Experiment gives CsBF4 (Pnma) a formation enthalpy of -1887.8 kJ/mol, or -3.261 eV/atom (298 K). With SCAN+rVV10, we obtain for orthorhombic CsBF4 (caesium tetrafluoroborate) (Pnma) (remark: doubtful: it includes the strain energy of another functional's geometry) a ΔEf of -3.28 eV atom⁻¹. With HSE06, we obtain for tetragonal SrCa5Mg4 (P4/mmm) (remark: doubtful: it includes the strain energy of another functional's geometry) a ΔEf of -0.05 eV atom⁻¹. With PBEsol, we obtain for MgRhSb (F-43m) a ΔEf of -0.50 eV atom⁻¹. Calculations on monoclinic Al5GaN2P3As (Cm) with r2SCAN yield a ΔEf of -0.71 eV atom⁻¹. Calculations on monoclinic Hf5ZrCo2 (Cm) with HSE06 yield a ΔEf of -0.04 eV atom⁻¹. Calculations on monoclinic Ba3Au4Cu2 (C2/m) with SOGGA (remark: doubtful: it includes the strain energy of another functional's geometry) yield a ΔEf of -0.41 eV atom⁻¹. With PBEsol, we obtain for tetragonal La2Ta2O5Se2 (I4/mmm) a ΔEf of -2.64 eV atom⁻¹. Calculations on tetragonal SrMg2Rh2 (I4/mmm) with TM (remark: doubtful: it includes the strain energy of another functional's geometry) yield a ΔEf of -0.16 eV atom⁻¹. With PET-OMat-S+D3(BJ) (machine-learned potential), we obtain for an atomically thin sheet of monoclinic Zr2Sn3Se10 (C2/m) (1 layer) a ΔEf of -0.64 eV atom⁻¹. With r2SCAN+D3(BJ)-ATM, we obtain for tetragonal LaPdSi (I41md) a ΔEf of -1.00 eV atom⁻¹. With WC, we obtain for tetragonal CaRu2As2 (I4/mmm) (remark: doubtful: it includes the strain energy of another functional's geometry) a ΔEf of -0.64 eV atom⁻¹. With PBEsol, we obtain for hexagonal CsMo3Te3 (P63/m) a ΔEf of -0.51 eV atom⁻¹. Calculations on monoclinic Ca5Pd2 (C2/c) with PET-OMAD-S (machine-learned potential) yield a ΔEf of -0.47 eV atom⁻¹. With HSE06, we obtain for hexagonal AuCuGa2O4 (P-6m2) a ΔEf of -1.31 eV atom⁻¹. Calculations on orthorhombic ZnWSe4 (Pnc2) with PBEsol yield a ΔEf of -0.19 eV atom⁻¹. Calculations on orthorhombic InTiF5 (Imm2) with HSE06 (remark: doubtful: it includes the strain energy of another functional's geometry) yield a ΔEf of -3.06 eV atom⁻¹. Calculations on Cd2HgZnS4 (Pm) with r2SCAN yield a ΔEf of -0.70 eV atom⁻¹. Calculations on tetragonal FrNa2AsS4 (I-42m) with r2SCAN+D3(BJ) yield a ΔEf of -1.01 eV atom⁻¹. Calculations on an atomically thin sheet of monoclinic Hf2Zr2S5Te3 (Pm) (1 layer) with SCAN+rVV10 (remark: doubtful: it includes the strain energy of another functional's geometry) yield a ΔEf of -1.42 eV atom⁻¹. With HSE06, we obtain for monoclinic Ba2Au4SiGeS4Se4 (P2) a ΔEf of -0.86 eV atom⁻¹. With r2SCAN+D3(BJ), we obtain for rhombohedral ZrTi3Se8 (R-3m) a ΔEf of -1.34 eV atom⁻¹. With r2SCAN+rVV10, we obtain for rhombohedral MgY2CoO6 (R-3) (remark: doubtful: it includes the strain energy of another functional's geometry) a ΔEf of -2.91 eV atom⁻¹. With PET-OMat-S (machine-learned potential), we obtain for orthorhombic Ta6V2Pd (Immm) a ΔEf of -0.07 eV atom⁻¹. Calculations on tetragonal Ru4RhAl5 (P4/mmm) with HSE06 (remark: doubtful: it includes the strain energy of another functional's geometry) yield a ΔEf of -0.95 eV atom⁻¹. With vdW-DF3-opt1, we obtain for BaLaSr2Zn (Cmcm) (remark: doubtful: it includes the strain energy of another functional's geometry) a ΔEf of -0.03 eV atom⁻¹. With r2SCAN+D3(BJ), we obtain for monoclinic Hf3Zr2SSe9 (Cm) a ΔEf of -1.59 eV atom⁻¹. With PBEsol, we obtain for BaSrMgPd (R3m) a ΔEf of -0.32 eV atom⁻¹. With PET-MAD-S 1.6 (machine-learned potential), we obtain for monoclinic Zn2SnSe2S2 (P2) a ΔEf of -0.70 eV atom⁻¹. With vdW-DF2, we obtain for Co6Pt2Ni (C2/m) (remark: doubtful: it includes the strain energy of another functional's geometry) a ΔEf of 0.09 eV atom⁻¹. Calculations on orthorhombic HfTiSi2O8 (Imm2) with HSE06 yield a ΔEf of -3.00 eV atom⁻¹. Calculations on hexagonal TaW3S2Se6 (P-6m2) with r2SCAN (remark: doubtful: it includes the strain energy of another functional's geometry) yield a ΔEf of -0.75 eV atom⁻¹. With BEEF-vdW, we obtain for Fe13In2Ga (Amm2) (remark: doubtful: it includes the strain energy of another functional's geometry) a ΔEf of 0.08 eV atom⁻¹.